At the r2SCAN meta-GGA level, the Ca_Ga–F_i pair in wurtzite gallium nitride (charge -2, Cs symmetry, local vibrational mode: the 8th highest of 8 found about its light atoms, in a phonon gap) (remark: further local modes may be missing) shows a kinetic energy distribution (KED) fraction for the F atom in the defect of 0.40, a mode KE fraction on one Ga at 2.00 Å from defect F (higher of 2 values) of 0.09, a kinetic energy fraction of the mode localized on the smaller contributor of the 2 Ga neighbors at 2.00 Å from the defect F of 0.09, a fractional contribution to the mode kinetic energy from a Ca neighbour 2.07 Å away from the F of the defect of 0.08, a squared amplitude of the normalised mass-weighted eigenvector on one N atom at a distance of 2.40 Å from the defect F of 0.05 and a vibration angle of the defect's F atom with respect to the c-axis of 41 degrees.

According to r2SCAN meta-GGA, the H_i defect in zinc-blende ZnS (charge -1, C2v symmetry, local vibrational mode: the 2nd highest of 3) has a kinetic energy distribution (KED) fraction for the H atom in the defect of 0.98 and a vibration angle of the defect's H atom from a ⟨100⟩ direction of 0 degrees.

According to r2SCAN meta-GGA, the H_i–H_i pair in cubic zinc telluride (charge 0, nearly D2d symmetry, local vibrational mode: the highest of 4, mainly a stretch of H-H) has a mode kinetic energy fraction on one of the two defect H atoms of 0.50, a mode kinetic energy fraction on the second of the defect's two H atoms of 0.50 and a vibration angle from a ⟨100⟩ direction for the other defect H atom of 4 degrees.

According to r2SCAN meta-GGA, the C_Al–C_Al pair in alpha-alumina [R-3c] (charge -2, Ci symmetry, local vibrational mode: the 4th highest of 5, shared by the defect's C and C) has a mode kinetic energy fraction on one of the two defect C atoms of 0.29, a mode kinetic energy fraction on the second of the defect's two C atoms of 0.29, a fraction of the mode's kinetic energy on an O atom 1.42 Å from the defect's C (larger fraction of 2 such atoms) of 0.14, a fraction of the mode's kinetic energy on an O atom 1.42 Å from the defect's C (smaller fraction of 2 such atoms) of 0.14, a fraction of the mode's kinetic energy on an O atom 1.31 Å from the defect's C (larger fraction of 2 such atoms) of 0.04 and a fraction of the mode's kinetic energy on an O atom 1.31 Å from the defect's C (smaller fraction of 2 such atoms) of 0.04.